formula & case & functional & remark & result \\
\hline
pristine TiN(100) & C atom (bonded to H, 2 C and Co; one of 2 alike) of intact adsorbed CoCp(CO)2, coverage 0.86 per nm² & r2SCAN ΔSCF on r2SCAN+rVV10 geometries & not checked against measurements; partly dissociated, with a bond stretched by over 18% & core-level C 1s binding-energy shift (relative to C bonded to H, 2 C and Co in gaseous CoCp(CO)2, after adding the adsorbate-free surface's work function) -3.76 eV; initial-state part of the C 1s shift (relative to C bonded to H, 2 C and Co in gaseous CoCp(CO)2, after adding the adsorbate-free surface's work function) -1.62 eV; final-state (screening) part of the C 1s shift (relative to C bonded to H, 2 C and Co in gaseous CoCp(CO)2, after adding the adsorbate-free surface's work function) -2.14 eV \\
amorphous SiO₂ surface with OH at an areal density of 4.1 nm⁻² & C atom (in C3H10N, which has no bond to the surface; bonded to 3 H and N) of reacted HNEtMe (turned into C3H10N (with H from the slab, with no bond to the surface)), coverage 0.69 per nm² & HSE06 ΔSCF on r2SCAN+rVV10 geometries & not checked against measurements; one small patch, and a learned potential made the glass; the surface is metastable, as it has a lower form; other products may be lower & core-level C 1s binding-energy shift (relative to C bonded to 3 H and N in gaseous HNEtMe) 1.11 eV \\
pristine RuAl(110) & C atom (bonded to 2 H, N and C; C-N 1.43 Å, C-C 1.51 Å) of intact adsorbed SiH3(NEt2), coverage 1.00 per nm² & r2SCAN ΔSCF on r2SCAN+rVV10 geometries & not checked against measurements; at best metastable, as a reacted form is lower & core-level C 1s binding-energy shift (relative to C bonded to 2 H, N and C in gaseous SiH3(NEt2), after adding the adsorbate-free surface's work function) -1.29 eV; initial-state part of the C 1s shift (relative to C bonded to 2 H, N and C in gaseous SiH3(NEt2), after adding the adsorbate-free surface's work function) 1.37 eV; final-state (screening) part of the C 1s shift (relative to C bonded to 2 H, N and C in gaseous SiH3(NEt2), after adding the adsorbate-free surface's work function) -2.66 eV \\
clean Mo(110) surface & C atom (bonded to 3 H and Pt, and to Mo of the surface) of intact adsorbed Pt(MeCp)Me3, coverage 0.89 per nm² & r2SCAN ΔSCF on r2SCAN+rVV10 geometries & not checked against measurements; partly dissociated, with a bond stretched by over 18% & C 1s XPS chemical shift vs. C bonded to 3 H and Pt in gas-phase (MeCp)PtMe3 (adsorbate-free surface work function added) -0.92 eV; initial-state part of the C 1s shift (relative to C bonded to 3 H and Pt in gaseous Pt(MeCp)Me3, after adding the adsorbate-free surface's work function) 1.49 eV; final-state (screening) part of the C 1s shift (relative to C bonded to 3 H and Pt in gaseous Pt(MeCp)Me3, after adding the adsorbate-free surface's work function) -2.41 eV \\
hydroxylated α-Al₂O₃(0001) slab carrying 15.3 bridging OH groups per square nanometer of surface & C atom (in C2H6AlO3; bonded to 3 H and Al) of the adsorbed product of the step O-AlMe2* + O3 → O-AlMe(OOOMe)* (earlier: AlMe3 monomer binds at O-H and loses Me as CH4), coverage 0.73 per nm² & r2SCAN ΔSCF on r2SCAN+rVV10 geometries & not checked against measurements; the product may have lower forms & C 1s core-electron binding energy shift (ΔCEBE) relative to C attached to 3 H and Al in an isolated Al(CH3)3 molecule -2.28 eV; C 1s core-level shift in the initial-state approximation, referenced to C bonded to 3 H and Al in gaseous Al(CH3)3 -1.46 eV; final-state (screening) part of the C 1s shift (relative to C bonded to 3 H and Al in gaseous AlMe3) -0.82 eV \\
Ru(0001) with one fcc-bound H atom per top-layer Ru atom & C atom (in C6H12; bonded to H and 2 C, and to Ru of the surface; C-C 1.49 to 1.53 Å, C-surface Ru 2.17 Å) of reacted 3-hexyne (turned into C6H11 (with H from the slab, on H and Ru)), coverage 0.99 per nm² & r2SCAN ΔSCF on r2SCAN+rVV10 geometries & not checked against measurements; other products may be lower & core-level C 1s binding-energy shift (relative to C bonded to 2 C in gaseous hexyne, after adding the adsorbate-free surface's work function) -1.68 eV; initial-state part of the C 1s shift (relative to C bonded to 2 C in gaseous hexyne, after adding the adsorbate-free surface's work function) 1.58 eV; final-state (screening) part of the C 1s shift (relative to C bonded to 2 C in gaseous hexyne, after adding the adsorbate-free surface's work function) -3.26 eV \\
Si(100)-(2×1), with one OH and one H on each dimer, and every OH on the same side of the row & C atom (in C7H6O; bonded to H and 2 C; one of 5 alike) of reacted benzaldehyde (inserted into a surface Si-Si bond), coverage 0.85 per nm² & PBEsol ΔSCF on r2SCAN+rVV10 geometries & not checked against measurements; other products may be lower & core-level C 1s binding-energy shift (relative to C bonded to H and 2 C in gaseous benzaldehyde, 1.38 and 1.39 Å from its heavy neighbours) -1.78 eV \\
(0001) face of beta-Si₃N₄ bearing 6.0 NH₂ and 6.0 NH species per square nanometre & C atom (in C5H7O2, which has no bond to the surface; bonded to O and 2 C; one of 2 alike) of reacted acetylacetone (enol) (split into C5H7O2 (with no bond to the surface) and H (on N)), coverage 0.67 per nm² & r2SCAN ΔSCF on r2SCAN+rVV10 geometries & not checked against measurements; other products may be lower & ΔE_b(C 1s) relative to the C site in an isolated Hacac molecule bonded to O and 2 C (non-H neighbors at 1.31, 1.38 and 1.49 Å) -2.40 eV; initial-state part of the C 1s shift (relative to C bonded to O and 2 C in gaseous Hacac, 1.31, 1.38 and 1.49 Å from its heavy neighbours) -1.41 eV; final-state (screening) part of the C 1s shift (relative to C bonded to O and 2 C in gaseous Hacac, 1.31, 1.38 and 1.49 Å from its heavy neighbours) -0.99 eV \\
SiO2 on the polar faces of 4H-SiC & C atom (bonded to 1 C at 1.30 Å and 2 Si at 1.83 Å; bonded to the added C; 6.1 Å into the 4H-SiC from the interface at the C face (000-1) of 4H-SiC) at interstitial C (charge +1; spin moment 1 μB; 5.3 Å into the 4H-SiC from the interface at the C face (000-1) of 4H-SiC) in a stack & PBEsol ΔSCF on HSE06 geometries & atoms' shifts narrowly missed their lab check; one small model of the interface; the mean of any spin-split line; includes a move of the unpaired electrons, which photoemission may not show & C 1s XPS chemical shift from the mean binding energy in the defect-free 4H-SiC interior 0.80 eV \\
pristine AlN(10-10) & C atom (in CH3; bonded to 3 H, and to Al of the surface; one of 2 alike) of reacted InMe3 (split into CH3In (on N) and 2 × CH3 (on Al)), coverage 1.08 per nm² & r2SCAN ΔSCF on r2SCAN+rVV10 geometries & not checked against measurements; other products may be lower & C 1s XPS chemical shift vs. gas-phase In(CH3)3 (C bonded to 3 H and In) -1.18 eV; initial-state part of the C 1s shift (relative to C bonded to 3 H and In in gaseous InMe3) -0.10 eV; final-state (screening) part of the C 1s shift (relative to C bonded to 3 H and In in gaseous InMe3) -1.08 eV \\
amorphous InGaZnO4 with 6.9 OH per nm² & C atom (in C2H5; bonded to 2 H and C, and to Ga of the surface) of reacted AlEt3 (split into C4H10Al (on O) and C2H5 (on Ga)), coverage 0.86 per nm² & PBEsol ΔSCF on r2SCAN+rVV10 geometries & not checked against measurements; one small patch, and a learned potential made the glass; the surface is metastable, as it has a lower form; other products may be lower & XPS chemical shift of C 1s with respect to C bound to 2 H, C and Al in gaseous triethylaluminium -0.60 eV \\
clean Rh(111) surface & C atom (in CH3; bonded to 3 H, and to 2 Rh of the surface; one of 2 alike) of reacted SiMe3(NHSiMe3) (split into C4H13NSi2 (on Rh) and 2 × CH3 (on Rh)), coverage 1.01 per nm² & PBEsol ΔSCF on r2SCAN+rVV10 geometries & not checked against measurements; other products may be lower & core-level C 1s binding-energy shift (relative to C bonded to 3 H and Si in gaseous SiMe3(NHSiMe3), after adding the adsorbate-free surface's work function) -0.20 eV \\
hydroxylated monoclinic HfO₂(001) surface (7.6 bridging OH/nm²) & C atom (in C5H7O2; bonded to O and 2 C; one of 2 alike) of reacted acetylacetone (enol) (split into C5H7O2 (on Hf) and H (on O)), coverage 0.95 per nm² & r2SCAN ΔSCF on r2SCAN+rVV10 geometries & not checked against measurements; other products may be lower & ΔE_b(C 1s) relative to the C site in an isolated Hacac molecule bonded to O and 2 C (non-H neighbors at 1.31, 1.38 and 1.49 Å) -1.01 eV; initial-state part of the C 1s shift (relative to C bonded to O and 2 C in gaseous Hacac, 1.31, 1.38 and 1.49 Å from its heavy neighbours) 0.13 eV; final-state (screening) part of the C 1s shift (relative to C bonded to O and 2 C in gaseous Hacac, 1.31, 1.38 and 1.49 Å from its heavy neighbours) -1.14 eV \\
clean NiSi(010) (Pnma setting, b the shortest axis) & C atom (in C4H10Al; bonded to 3 H and C; one of 2 alike) of reacted AlEt3 (split into C4H10Al (on Ni) and C2H5 (on Si)), coverage 0.89 per nm² & r2SCAN ΔSCF on r2SCAN+rVV10 geometries & not checked against measurements; the thin slab distorts; the surface is metastable, as it has a lower form; other products may be lower & core-level C 1s binding-energy shift (relative to C bonded to 3 H and C in gaseous AlEt3, after adding the adsorbate-free surface's work function) -1.14 eV; initial-state part of the C 1s shift (relative to C bonded to 3 H and C in gaseous AlEt3, after adding the adsorbate-free surface's work function) 0.56 eV; final-state (screening) part of the C 1s shift (relative to C bonded to 3 H and C in gaseous AlEt3, after adding the adsorbate-free surface's work function) -1.70 eV \\
hydroxylated monoclinic ZrO₂(-111) surface (4.5 bridging OH/nm²) & C atom (in C2H5S; bonded to 2 H, C and S) of the adsorbed product of the step OH* + EtSH → SEt* + H2O, coverage 0.75 per nm² & HSE06 ΔSCF on r2SCAN+rVV10 geometries & not checked against measurements; the product may have lower forms & core-level C 1s binding-energy shift (relative to C bonded to 2 H, C and S in gaseous EtSH) -2.17 eV \\
bare CoSi2(111), ending in a Si-Co-Si trilayer & C atom (bonded to 3 H and O) of intact adsorbed MeOH, coverage 0.91 per nm² & PBEsol ΔSCF on r2SCAN+rVV10 geometries & not checked against measurements & core-level C 1s binding-energy shift (relative to C bonded to 3 H and O in gaseous MeOH, after adding the adsorbate-free surface's work function) -0.67 eV \\